compound & space group & functional & result \\
\hline
Cd1 Ni1 & Fd$\bar{3}$m, No. 227 & DFT (r2SCAN) & distance between nearest nickel atoms 2.42 angstrom; minimum nickel–cadmium bond distance d$_{min}$ 2.79 angstrom \\
In2 O7 V2 & Cm, No. 8 & r2SCAN+U shifted to the HSE06 gap & calculated optical absorption onset relative to E$_g$ 0.18 eV; direct absorption onset at α = 10 μm⁻¹ 2.58 eV; absorption coefficient at 589 nm from direct transitions 0.00 per μm; η$_{max}$ of an ideal 0.5 μm thick solar cell (direct transitions only) 11.7 % \\